First-principles data

At the DFT (r2SCAN) level, the (10$\bar{2}$) surface plane of IrP$_{3}$O$_{9}$ (P$\bar{1}$) shows a surface energy σ of 0.99 J/m^2.
At the r²SCAN+rVV10 level, Hf$_{3}$Al (P6$_{3}$/mmc) shows a volume per atom of 20.1 A^3/atom.
According to r²SCAN+rVV10, the (311) surface plane of TiV$_{2}$O$_{4}$ (Fd$\bar{3}$m) (remark: may be polar) has a surface energy σ of 1.81 J/m^2.
According to r²SCAN+rVV10, P$_{4}$Te$_{3}$Se$_{3}$ (Cm) has an E$_{f}$ of 0.11 eV per atom.
At the r²SCAN+rVV10 level, wolframite-type MgWO$_{4}$ shows an equilibrium crystal shape (ECS) elongation of 1.07, a degree of flatness of the equilibrium particle shape of 1.4, a percentage of total facet area from the dominant form in the equilibrium morphology of 25 %, a Wulff-averaged surface energy of 1.08 J/m^2, a formation energy at a particle size of 5 nm of -2.600 eV per atom and a sphericity of the Wulff shape of 0.91.
According to r²SCAN+rVV10, Dy$_{3}$TeSe$_{2}$ (P$\bar{3}$m1) has an E$_{f}$ of -1.88 eV per atom.
At the DFT (r2SCAN) level, SrPr$_{7}$Nb$_{8}$O$_{32}$ (C2) (remark: 4f moments left out; the magnetic order is undecided) shows a maximum atomic magnetic moment μ$_{max}$ of 0.04 μB, a magnetisation μ$_{0M}$ of 0.01 T and an absolute value of the spin polarization at E$_{F}$ of 48 %.
At the r²SCAN+rVV10 level, Na6O(SO4)2 (Fm-3m) shows a rigidity modulus of 25 GPa and a Young modulus of 64 GPa.
At the Slack's formula on r²SCAN+U's elastic constants level, K$_{2}$FeF$_{5}$ (C2/m) shows a Slack-model lattice thermal conductivity κ$_{L}$ at 300 K of 2.2 W/(m K).
According to hybrid DFT (HSE06), Ba2Cu2S3 (C2/m) has an E$_{f}$ of -1.43 eV per atom.
At the r²SCAN+rVV10 level, La$_{5}$Ge$_{4}$ (Pnma) shows a rigidity modulus of 28 GPa and a Young modulus of 73 GPa.
At the DFT (r2SCAN) level, Zr8Al32C32O (P3m1) (no spin) shows an E$_{f}$ of -0.38 eV per atom.
At the RPA, on RPBE's structures level, the (001) surface plane of Hf$_{3}$GaN (Cmcm) shows a RPA adsorption energy of CO of -2.46 eV.
At the RPBE level, the (101) surface plane of GdCo$_{4}$Sn$_{6}$ (I$\bar{4}$2m) (remark: on (101), O next to Gd, H to Co and Gd) shows an activation barrier E$_{a}$ for H$_{2}$O(ads) dissociation calculated with the RPBE functional of 0.38 eV, a transition-state energy E$_{TS}$ for dissociative adsorption of H$_{2}$O with the RPBE functional of -0.351 eV and a RPBE dissociative adsorption energy of H$_{2}$O (adjacent fragments) of -1.63 eV.
According to DFT (r2SCAN), MgGa$_{2}$SiN$_{4}$ (Pmn2$_{1}$) has an electron effective mass m* of 0.27 m_e.
According to r²SCAN+rVV10, AcHgBi$_{2}$ (P4/nmm) has a total magnetic moment per atom of 0.00 μB/atom.
According to r²SCAN+rVV10, In2BiSb (I-42d) has a crystallographic density D$_{x}$ of 6.42 g/cc, a ΔE vs. competing phases of 2 meV/atom, a cohesive energy of 2.78 eV per atom and a N(E$_{F}$) of 0.00 per eV per atom.
According to DFT (r2SCAN), neutral V$_{\mathrm{Y}}$ in Y$_{4}$AgSe$_{3}$ (R$\bar{3}$m) has a vacancy-induced Δμ$_{tot}$ of 0.00 μB.
According to DFT (r2SCAN), Pr$_{2}$Zn$_{2}$I (P$\bar{6}$m2) (remark: 4f levels left out) has a calculated electronic band gap of 0.00 eV.
According to DFT (r2SCAN), Sc5Ge4 (Pnma) has a volume per atom of 19.8 A^3/atom.
At the DFT (r2SCAN) level, YV$_{3}$O$_{9}$ (C2/c) shows a crystallographic density D$_{x}$ of 2.69 g/cc, a ΔE vs. competing phases of 33 meV/atom and a cohesive energy of 6.18 eV per atom.
At the DFT (r2SCAN) level, ZnGaAsS (Pmn2$_{1}$) shows a total magnetic moment per atom of 0.00 μB/atom.
According to r²SCAN+rVV10, Nd$_{4}$Bi$_{3}$Te (I4/mmm) has a rigidity modulus of 35 GPa and a Young modulus of 88 GPa.
According to RPA, on RPBE's structures, the (110) surface of Nb3W5 (Im-3m) (sites: 1) has a ΔE_H* (RPA) of -0.95 eV, a RPA adsorption energy of OH of -1.81 eV and a ΔE_H* − ΔE_OH* at the RPA level of 0.85 eV.
According to r²SCAN+D4, NbS$_{3}$ (P2$_{1}$/m) has a total magnetic moment per atom of 0.00 μB/atom.
According to rev-vdW-DF2, BiInSe$_{3}$ (R3m) has an E$_{f}$ of -0.44 eV per atom.
According to hybrid DFT (HSE06), In$_{31}$ZrTe$_{16}$S$_{32}$ (Cm) has a calculated electronic band gap of 0.67 eV.
At the DFT (r2SCAN) level, HfZrO$_{4}$ (P2$_{1}$) shows a crystallographic density D$_{x}$ of 7.92 g/cc, a ΔE vs. competing phases of 0 meV/atom and a cohesive energy of 7.67 eV per atom.
At the DFT (r2SCAN) level, RaNi$_{2}$Zn (Pmma) (remark: the magnetic order is undecided) shows a total magnetic moment per atom of 0.04 μB/atom.
At the DFT (r2SCAN) level, Mg2Co3O8 (C2/m) shows a volume per atom of 9.6 A^3/atom.
At the DFT (r2SCAN) level, the (211) surface plane of Sc$_{2}$AgSi$_{2}$ (P4/mbm) shows a surface energy σ of 1.38 J/m^2.
At the r²SCANh level, Bi$_{3}$ScO$_{6}$ (R$\bar{3}$) shows a total magnetic moment per atom of 0.00 μB/atom.